Calculated properties

| Crystal | Case | Method | Remark | Shortest bond length Cu-Cu [Å] | Longest bond length Cu-Cu [Å] | Shortest bond length Cu-C (to the adsorbate) [Å] | Longest bond length Cu-C (to the adsorbate) [Å] |
|---|---|---|---|---|---|---|---|
| bare Cu(111) | surface Cu atom (bonded to 9 Cu, and to 2 C of the adsorbate; 0.1 Å below the adsorbate-free surface's top heavy atom) beside the adsorbed product of the step C5H5* → C5H4* + H* (earlier: Cp is adsorbed alone), coverage 1.14 per nm² | r2SCAN+rVV10 | the product may have lower forms | 2.43 | 2.64 | 2.09 | 2.18 |